DFT results

RPBE at r2SCAN's lattice run on indium gallium zinc oxide in P2/m, Si–vacancy defect pair (SiGa–VO), Ga and Zn ordered in rows, charge +1, C1 but nearly Cs symmetry, local vibrational mode: the 2nd highest of 4, mainly a stretch of O-Si (remark: its lab check passed, but had no case like this) finished: ω_harm = 872 cm-1